KNbS2 in P63/mmc by r2SCAN+rVV10 -> density 4.09 g/cc, energy above the lowest-energy combination of other phases -20 meV/atom, cohesive energy Ec 4.88 eV/atom
LiBe2(BO3)F2 in Ccc2 by DFT-r2SCAN -> density 1.76 g/cc, energy above the lowest-energy combination of other phases 36 meV/atom, cohesive energy Ec 5.86 eV/atom
Hf2CN in R-3m by DFT-PBEsol -> density 13.43 g/cc, DOS at the Fermi level 0.23 per eV per atom
Li2Pd3H3 in I4/mmm by DFT-r2SCAN -> density 7.13 g/cc, energy above the lowest-energy combination of other phases 32 meV/atom, cohesive energy Ec 3.14 eV/atom, DOS at the Fermi level 0.11 per eV per atom
intermetallic LaZn₂Al₂ in I4/mmm, tetragonal by DFT-r2SCAN -> density 5.43 g/cc, energy above the lowest-energy combination of other phases -53 meV/atom, DOS at the Fermi level 0.31 per eV per atom
sodium lithium niobium sulfide Na₂LiNbS₄ in I-4, tetragonal by r2SCAN+rVV10 -> density 2.27 g/cc, energy above the lowest-energy combination of other phases 51 meV/atom, cohesive energy Ec 4.15 eV/atom
Li2Pb in Cmcm by DFT-PBE -> density 6.03 g/cc, energy above the lowest-energy combination of other phases 2 meV/atom, cohesive energy Ec 2.37 eV/atom, DOS at the Fermi level 0.27 per eV per atom
CaMg₂SbN in P4/mmm, tetragonal by DFT-r2SCAN -> density 4.00 g/cc
NaPb2SbTe4 in Cm by r2SCAN+rVV10 -> density 6.78 g/cc, energy above the lowest-energy combination of other phases 8 meV/atom, cohesive energy Ec 3.02 eV/atom
intermetallic ThPtBe in P-6m2, hexagonal by DFT-r2SCAN -> density 12.27 g/cc, energy above the lowest-energy combination of other phases 111 meV/atom, cohesive energy Ec 5.95 eV/atom, DOS at the Fermi level 0.88 per eV per atom
intermetallic Sc₅Tl₃ in I4/mcm, tetragonal by DFT-r2SCAN -> density 7.39 g/cc, energy above the lowest-energy combination of other phases 8 meV/atom, cohesive energy Ec 3.67 eV/atom, DOS at the Fermi level 0.37 per eV per atom
cesium copper indium telluride CsCu₂InTe₃ in Ama2, orthorhombic by r2SCAN+rVV10 -> density 5.75 g/cc, energy above the lowest-energy combination of other phases 97 meV/atom, cohesive energy Ec 3.18 eV/atom
α-trilithium antimonide by DFT-r2SCAN -> density 3.00 g/cc, energy above the lowest-energy combination of other phases -84 meV/atom, cohesive energy Ec 2.56 eV/atom [lab value: density 2.98 g/cm³ (α, from unit cell)]
Tl₂TeO₃ (thallium(I) tellurite) in Pmn2₁, orthorhombic by DFT-r2SCAN -> density 7.47 g/cc, energy above the lowest-energy combination of other phases 90 meV/atom, cohesive energy Ec 3.40 eV/atom
scandium titanium nitride ScTiN₂ in R-3m, rhombohedral by DFT-r2SCAN -> density 4.86 g/cc, energy above the lowest-energy combination of other phases 7 meV/atom, cohesive energy Ec 6.63 eV/atom, DOS at the Fermi level 0.25 per eV per atom
CrB-type YSi in Cmcm by DFT-PBEsol -> density 4.61 g/cc, DOS at the Fermi level 0.53 per eV per atom [lab value: density 4.53 g/cm³ (X-ray)]
PbP in Pmma by DFT-r2SCAN -> density 6.67 g/cc, cohesive energy Ec 3.07 eV/atom, DOS at the Fermi level 0.374 per eV per atom
ordered Sn₀.₅Ge₀.₅ClF in Pc, monoclinic by r2SCAN+rVV10 -> density 3.85 g/cc, energy above the lowest-energy combination of other phases 21 meV/atom, cohesive energy Ec 3.70 eV/atom
Li4Zn3Si in P-6m2 by r2SCAN+rVV10 -> density 3.27 g/cc, cohesive energy Ec 2.21 eV/atom, DOS at the Fermi level 0.434 per eV per atom
intermetallic Li₂MgPb in F-43m, cubic by DFT-r2SCAN -> density 5.03 g/cc, cohesive energy Ec 2.26 eV/atom, DOS at the Fermi level 0.084 per eV per atom
YAcCF₂ in P3m1, trigonal by r2SCAN+rVV10 -> density 7.01 g/cc, energy above the lowest-energy combination of other phases 125 meV/atom, cohesive energy Ec 6.07 eV/atom
cubic perovskite barium lithium fluoride by r2SCAN+rVV10 -> density 5.38 g/cc, energy above the lowest-energy combination of other phases -38 meV/atom, cohesive energy Ec 5.15 eV/atom [lab value: density 5.2 g/cm³]
intermetallic Os₂PtBe in P4mm, tetragonal by DFT-r2SCAN -> density 19.02 g/cc, energy above the lowest-energy combination of other phases 202 meV/atom, cohesive energy Ec 6.61 eV/atom, DOS at the Fermi level 0.47 per eV per atom
Li₃FeN₂ (lithium nitridoferrate(III)) in Ibam, orthorhombic by DFT-r2SCAN -> density 3.16 g/cc, energy above the lowest-energy combination of other phases -75 meV/atom, cohesive energy Ec 3.73 eV/atom
Ca3Ga2Si4 in P-62m by DFT-r2SCAN -> density 3.27 g/cc, energy above the lowest-energy combination of other phases 33 meV/atom, cohesive energy Ec 3.87 eV/atom, DOS at the Fermi level 0.35 per eV per atom
protactinium platinum phosphide PaPtP in P6₃/mmc, hexagonal by DFT-r2SCAN -> density 13.24 g/cc, energy above the lowest-energy combination of other phases 24 meV/atom, cohesive energy Ec 6.35 eV/atom, DOS at the Fermi level 0.67 per eV per atom
sodium copper hydride NaCuH₃ in Pm-3m, cubic by DFT-r2SCAN -> density 3.59 g/cc, energy above the lowest-energy combination of other phases 54 meV/atom, cohesive energy Ec 2.48 eV/atom, DOS at the Fermi level 0.11 per eV per atom
KAuPo in Pmma, orthorhombic by DFT-PBEsol -> density 6.82 g/cc
LiTi2O4 in Imm2 by DFT-PBEsol -> density 4.04 g/cc, DOS at the Fermi level 0.20 per eV per atom
beta-indium(II) selenide by r2SCAN+rVV10 -> density 5.44 g/cc, energy above the lowest-energy combination of other phases -41 meV/atom, cohesive energy Ec 3.33 eV/atom [lab value: density 5.55 g/cm³ (hexagonal)]
half-Heusler ScPtSb by DFT-r2SCAN -> density 9.38 g/cc, energy above the lowest-energy combination of other phases -265 meV/atom, cohesive energy Ec 5.37 eV/atom
ordered CaHf₀.₅Ti₀.₅N₂ in Pmm2, orthorhombic by r2SCAN+rVV10 -> density 5.24 g/cc, energy above the lowest-energy combination of other phases 122 meV/atom, cohesive energy Ec 6.07 eV/atom